Computed values

We ran harmonic transition-state theory on RPBE//rev-vdW-DF2 on the loss of one F atom from adsorbed Al(CH3)F to the Mo(110) surface, leaving Al(CH3)* and F* and found that its log10 of the forward rate constant in s⁻¹ at 200 °C is 7.7, its log10 of the forward rate constant in s⁻¹ at 300 °C is 8.6, its log10 of the forward rate constant in s⁻¹ at 400 °C is 9.2 and its log10 kb (s⁻¹ per site, unit coverages) at 300 °C is 10.2.
We ran harmonic transition-state theory on RPBE//rev-vdW-DF2 on the loss of one H atom from adsorbed HN(CH3)2 to the Ru(10-11) surface, leaving CH3NHCH2* and H* and found that its log10 of the forward rate constant in s⁻¹ at 200 °C is 6.6, its log10 of the forward rate constant in s⁻¹ at 300 °C is 7.6, its log10 of the forward rate constant in s⁻¹ at 400 °C is 8.3, its log10 kb (s⁻¹ per site, unit coverages) at 300 °C is 5.4 and its log10 of the reactive sticking coefficient at 300 °C is -4.6.